Calculations on InGa₅Bi₆ (space group P3m1) with MACE-MPA-0+D3(BJ) (machine-learned potential) yield an energy of formation of 0.07 eV per atom. With GAM, we obtain for PdIn (space group Pm3̄m) a density of states within about 0.4 eV of the Fermi level of 0.340 states/eV per atom.